Simulation summary

Q: What does PBEsol+D3 give for InGaAlSb3 in P3m1, #156?
A: The E_form is -0.08 eV atom⁻¹.

Task: estimate the MACE-MPA-0 (machine-learned potential) result for ordered Ga0.5Al0.5N in P3m1, #156 (P3m1 order with 17% unlike pairs).
Answer: E_form -1.00 eV atom⁻¹

Task: estimate the rev-vdW-DF2 result for ordered HgBr0.5I0.5 in I4mm, #107.
Answer: E_form -0.50 eV atom⁻¹

Task: estimate the SCAN result for laitakarite (Bi4Se3) (remark: doubtful: it includes the strain energy of another functional's geometry).
Answer: E_form -0.21 eV atom⁻¹